Simulation summary

m-hafnium oxide, defect pair of interstitial nitrogen and interstitial hydrogen, charge 0, atom: N with 1 H at 1.02 Å, 1 O at 1.49 Å and 4 Hf at 2.20 to 2.94 Å, part of the defect
functional: HSE06 ΔSCF on r2SCAN geometries
remark: such values missed their lab check
N 1s core-level binding energy shift relative to substitutional N on the O site in charge state -1: 3.69 eV

wurtzite gallium nitride, tin atom occupying a gallium lattice site, charge +1, atom: N with 3 Ga at 1.97 Å and 1 Sn at 2.05 Å, 2.1 Å from the defect
functional: HSE06 ΔSCF on r2SCAN geometries
remark: such values missed their lab check
N 1s core-level shift (CLS) referenced to the ideal bulk crystal: 0.78 eV

hydroxylated monoclinic ZrO2(-111), with 4.5 bridging OH per nm², N atom (in C11H24HfN3; bonded to 2 C and Hf; N-C 1.43 to 1.44 Å, N-Hf 2.10 Å) of reacted HfCp(NMe2)3 (turned into C11H24HfN3 (with H from the slab, on O)), coverage 0.75 per nm²
functional: r2SCAN ΔSCF on r2SCAN+rVV10 geometries
remark: not checked against measurements; other products may be lower
shift in N 1s core-electron binding energy (CEBE) from N coordinated to 2 C and one Hf in an isolated HfCp(NMe2)3 molecule: -0.96 eV
initial-state shift ΔE_init(N 1s) relative to N bonded to 2 C and Hf in a free CpHf(NMe2)3 molecule: -0.04 eV
final-state (relaxation) contribution to the N 1s binding-energy shift vs N bound to 2 C and one Hf in gaseous CpHf(NMe2)3: -0.92 eV

InGaZnO4 (IGZO) [P2/m], defect pair of a nitrogen atom occupying an oxygen lattice site and an aluminum atom occupying a zinc lattice site, Ga and Zn ordered in rows, charge 0, on the O site with 2 Ga at 1.89 to 1.90 Å and 2 Zn at 1.99 to 2.34 Å, atom: N with 2 Ga at 1.89 Å, 1 Zn at 1.95 Å and 1 Al at 1.99 Å, part of the defect
functional: PBEsol ΔSCF on r2SCAN geometries
remark: such values missed their lab check
N 1s core-level binding energy shift relative to substitutional N on the O site in charge state -1: 0.70 eV

Si3N4 film on the GaN(1-100) substrate, N atom (bonded to 4 Ga at 1.95 to 2.00 Å; 1.6 Å into the GaN from the interface) in a stack
functional: r2SCAN ΔSCF on HSE06 geometries
remark: atoms' shifts narrowly missed their lab check; one small model of the interface
core-level shift (CLS) of N 1s from its mean binding energy at interior sites of the GaN: -0.05 eV

beta-silicon nitride, antimony atom occupying a silicon lattice site, charge -1, atom: N with 2 Si at 1.71 Å and 1 Sb at 2.06 Å, 1.9 Å from the defect
functional: PBEsol ΔSCF on r2SCAN geometries
remark: such values missed their lab check
N 1s XPS chemical shift vs. the equivalent site in the defect-free crystal: -1.07 eV
N 1s core-level binding energy shift relative to the average over N sites in the perfect crystal: -0.97 eV

2H-aluminum nitride, defect pair of a nitrogen vacancy and a boron atom occupying an aluminum lattice site, charge +3, atom: N with 1 B at 1.53 Å and 3 Al at 1.97 to 1.98 Å, 1.5 Å from the defect
functional: PBEsol ΔSCF on r2SCAN geometries
remark: such values missed their lab check
N 1s core-level shift (CLS) referenced to the ideal bulk crystal: 2.04 eV

a-SiO2 (4.1 F/nm²), N atom (bonded to 2 C, and to Si of the surface) of intact adsorbed pyridine, adsorption density 0.69 nm⁻²
functional: HSE06 ΔSCF on r2SCAN+rVV10 geometries
remark: not checked against measurements; one small patch, and a learned potential made the glass; the surface is metastable, as it has a lower form
core-level N 1s binding-energy shift (relative to N bonded to 2 C in gaseous pyridine): 1.65 eV

bare α-Al2O3(0001), N atom (bonded to H and 2 C) of intact adsorbed pyrrole, coverage 0.73 per nm²
functional: HSE06 ΔSCF on r2SCAN+rVV10 geometries
remark: not checked against measurements
core-level N 1s binding-energy shift (relative to N bonded to H and 2 C in gaseous pyrrole): -0.26 eV

bare TiN(100) surface, N atom (bonded to H and 2 C) of intact adsorbed imidazole, adsorption density 0.86 nm⁻²
functional: PBEsol ΔSCF on r2SCAN+rVV10 geometries
remark: not checked against measurements; the hole is probably overscreened in this small cell; a charge-transfer final state, so the main line may lie higher
core-level N 1s binding-energy shift (relative to N bonded to H and 2 C in gaseous imidazole, after adding the adsorbate-free surface's work function): -2.00 eV

bare Ir(111), N atom (bonded to 2 C and Ti, and to Ir of the surface; one of 3 alike) of intact adsorbed Ti(NMe2)4, coverage 0.98 per nm²
functional: PBEsol ΔSCF on r2SCAN+rVV10 geometries
remark: not checked against measurements
N 1s binding energy shift with respect to N bound to 2 C and one Ti in gas-phase TDMAT (work function of the adsorbate-free surface added): 1.49 eV

bare Ru(0001) slab, N atom (bonded to 3 C, and to Ru of the surface; one of 2 alike) of intact adsorbed 1,3-dimethylimidazol-2-ylidene, adsorption density 0.99 nm⁻²
functional: r2SCAN ΔSCF on r2SCAN+rVV10 geometries
remark: not checked against measurements
core-level N 1s binding-energy shift (relative to N bonded to 3 C in gaseous IMe, after adding the adsorbate-free surface's work function): -0.57 eV
initial-state part of the N 1s shift (relative to N bonded to 3 C in gaseous IMe, after adding the adsorbate-free surface's work function): 2.39 eV
final-state (screening) part of the N 1s shift (relative to N bonded to 3 C in gaseous IMe, after adding the adsorbate-free surface's work function): -2.96 eV

bare Co(0001) slab, N atom (in H5NSi3; bonded to 3 Si, and to Co of the surface) of reacted trisilylamine (split into H8NSi3 (on Co) and H (on Co)), adsorption density 1.19 nm⁻²
functional: RPBE ΔSCF on r2SCAN+rVV10 geometries
remark: not checked against measurements; other products may be lower
N 1s CLS relative to N coordinated to 3 Si in an isolated SiH3(NSi2H6) molecule, with the pre-adsorption surface work function added: -1.78 eV

H-terminated Si(100)-(2×1) (one H per dimer atom), N atom (in C4H12NSi; bonded to 2 C and Si) of the adsorbed product of the step Si-H* + SiH2(NEt2)2 → Si-SiH2(NEt2)* + HNEt2, adsorption density 0.85 nm⁻²
functional: HSE06 ΔSCF on r2SCAN+rVV10 geometries
remark: not checked against measurements; the product may have lower forms
core-level N 1s binding-energy shift (relative to N bonded to 2 C and Si in gaseous SiH2(NEt2)2): -0.77 eV

atomistic model 2 of a layer of SiO2 on top of Si3N4, N atom (bonded to 2 Si at 1.66 to 1.68 Å with an angle of 88°; 0.0 Å from the defect's centre; 1.3 Å into the amorphous Si3N4 from the interface) at an N dangling bond (backed by two Si) (charge -1; 1.3 Å into the amorphous Si3N4 from the interface) in a stack
functional: PBEsol ΔSCF on HSE06 geometries
remark: atoms' shifts narrowly missed their lab check; one small model of the interface
N 1s BE shift vs. the same atom without the defect: -2.64 eV
N 1s chemical shift due to initial-state effects, relative to the same atom in the defect-free system: -2.11 eV
final-state (screening) contribution to the N 1s binding energy shift relative to the same atom in the defect-free structure: -0.53 eV

bare NiAl(110), N atom (bonded to N, and to Al and 2 Ni of the surface) of intact adsorbed N2O, coverage 1.08 per nm²
functional: RPBE ΔSCF on r2SCAN+rVV10 geometries
remark: not checked against measurements; at best metastable, as a reacted form is lower
N 1s binding energy shift relative to N bonded to N in gas-phase N2O, after adding the work function of the adsorbate-free surface: -5.57 eV

wurtzite ZnO [P63mc], N on O's site next to a vacancy of O, charge +1, atom: N with 4 Zn at 1.86 to 1.93 Å, part of the defect
functional: r2SCAN ΔSCF
remark: such values missed their lab check
N 1s core-level binding energy shift relative to substitutional N on the O site in charge state -1: 1.08 eV
initial-state N 1s binding-energy shift with respect to the N_O defect with charge -1: 1.13 eV
core-hole screening contribution to the N 1s binding-energy shift with respect to substitutional N_O with charge -1: -0.05 eV

Si0.5Ge0.5(100)-(2×1), with one H on each dimer atom, N atom (in C6H18HfN3; bonded to 2 C and Hf; one of 3 alike) of the adsorbed product of the step Si-H* + Hf(NMe2)4 → Si-Hf(NMe2)3* + HNMe2, coverage 0.82 per nm²
functional: r2SCAN ΔSCF on r2SCAN+rVV10 geometries
remark: not checked against measurements; one random arrangement of the alloy; the product may have lower forms
N 1s binding energy shift relative to N bonded to 2 C and one Hf in gas-phase TDMAH: -0.12 eV
N 1s core-level shift in the initial-state approximation, referenced to N bonded to 2 C and Hf in gas-phase Hf[N(CH3)2]4: 1.21 eV
screening component of ΔEB(N 1s) vs. N bound to 2 C and Hf in TDMAH vapor: -1.33 eV

bare CoSi2(111), ending in a Si-Co-Si trilayer, N atom (bonded to N) of intact adsorbed N2, coverage 0.91 per nm²
functional: PBEsol ΔSCF on r2SCAN+rVV10 geometries
remark: not checked against measurements
N 1s binding energy shift relative to N bonded to N in gas-phase N2, after adding the work function of the adsorbate-free surface: -5.88 eV

Si3N4/Al0.25Ga0.75N stack with interfaces on the polar Al0.25Ga0.75N faces, N atom (bonded to 1 H at 1.02 Å, 2 Si at 1.82 Å and 1 Ga at 2.01 Å; bonded to the added H; 1.2 Å into the amorphous Si3N4 from the interface at the metal face (0001) of Al0.25Ga0.75N) at interstitial H (charge +1; 1.5 Å into the amorphous Si3N4 from the interface at the metal face (0001) of Al0.25Ga0.75N) in a stack
functional: r2SCAN ΔSCF on HSE06 geometries
remark: atoms' shifts narrowly missed their lab check; one small model of the interface; includes this model's interface dipole
ΔEB(N 1s) with respect to the mean EB inside the Al0.25Ga0.75N without the defect: 2.26 eV

(110) surface of molybdenum with a 2×1 superstructure of oxygen in threefold hollows at half-monolayer coverage, N atom (bonded to 2 H and C, and to Mo of the surface) of intact adsorbed BuNH2, adsorption density 0.89 nm⁻²
functional: PBEsol ΔSCF on r2SCAN+rVV10 geometries
remark: not checked against measurements
core-level N 1s binding-energy shift (relative to N bonded to 2 H and C in gaseous BuNH2, after adding the adsorbate-free surface's work function): 0.23 eV

bare W(110) slab, N atom (in H7NSi3; bonded to 3 Si, and to W of the surface) of reacted trisilylamine (split into H8NSi3 (on W) and H (on W)), adsorption density 0.88 nm⁻²
functional: r2SCAN ΔSCF on r2SCAN+rVV10 geometries
remark: not checked against measurements; other products may be lower
N 1s CLS relative to N coordinated to 3 Si in an isolated SiH3(NSi2H6) molecule, with the pre-adsorption surface work function added: -1.58 eV
initial-state N 1s binding energy shift (vs. N bound to 3 Si in gaseous SiH3(NSi2H6), work function of the adsorbate-free surface added): 1.37 eV
final-state (FS) term of the N 1s CLS (ref. N bound to 3 Si in SiH3(NSi2H6) gas, adsorbate-free surface WF added): -2.95 eV

alpha-germanium, defect pair of silicon on a lattice site and nitrogen on a lattice site, at the measured lattice, charge -1, atom: N with 1 Si at 1.77 Å and 2 Ge at 1.97 to 1.98 Å, part of the defect
functional: PBEsol ΔSCF on r2SCAN geometries
remark: such values missed their lab check; one k-point can split like atoms by about 0.3 eV
N 1s core-level binding energy shift relative to substitutional N on the Ge site in charge state -1: 0.14 eV

SiO2/4H-SiC(11-20) structure after nitridation, N atom (bonded to 3 Si at 1.73 to 1.88 Å; 1.9 Å from the defect's centre; 0.9 Å into the 4H-SiC from the interface) at a Si dangling bond (backed by two C and one N) (charge -1; 0.4 Å into the 4H-SiC from the interface) in a stack
functional: r2SCAN ΔSCF on HSE06 geometries
remark: atoms' shifts narrowly missed their lab check; one small model of the interface
N 1s BE shift vs. the same atom without the defect: -1.21 eV

clean NiSi(010) slab (Miller indices referred to the Pnma cell with b shortest), N atom (bonded to 2 Si and 2 Ni of the surface) of reacted NO (split into N (on Ni and Si) and O (on Si)), adsorption density 0.89 nm⁻²
functional: PBEsol ΔSCF on r2SCAN+rVV10 geometries
remark: not checked against measurements; the thin slab distorts; the surface is metastable, as it has a lower form; other products may be lower
N 1s CLS relative to N coordinated to 3 H in an isolated NH3 molecule, with the pre-adsorption surface work function added: -3.94 eV

bixbyite scandium oxide, defect pair of an oxygen vacancy and a nitrogen atom occupying an oxygen lattice site, charge -1, atom: N with 4 Sc at 2.05 to 2.10 Å, part of the defect
functional: PBEsol ΔSCF on r2SCAN geometries
remark: such values missed their lab check
N 1s core-level binding energy shift relative to substitutional N on the O site in charge state -1: 0.02 eV